Simulation summary

At the LDA level, L12 Ru₃Nb (uniaxial strain ε = -1% along [001]) shows an electronic density of states near the Fermi level (within about 0.2 eV) of 1.038 states/eV per atom, a Fermi velocity averaged over the Fermi surface of 5.094 10⁵ m/s, an energy difference ΔE with respect to the unstrained lattice of 1.225 meV atom⁻¹ and a σ_uniaxial (tensile > 0) of -2.796 GPa.